Calculated properties

- CsNiCrF6 (Imma): GGA-PBE volume 15.7 Å³ per atom
- FePS (Fdd2): r²SCAN formation energy -0.47 eV per atom
- Al$_4$CO$_4$ (Cc): PBEsol, Reuss's bound at 300 K Reuss bulk modulus at 300 K by PBEsol 127 GPa
- Re2TcO8Cl2 (P-1): r2SCAN+rVV10 net magnetic moment 0.00 μB per atom